r2SCAN gives the (010) Al4 Ga1 Ir1 surface [I4₁/amd, no. 141] (8.4-Å-thick slab) a vacuum work function of 4.53 eV.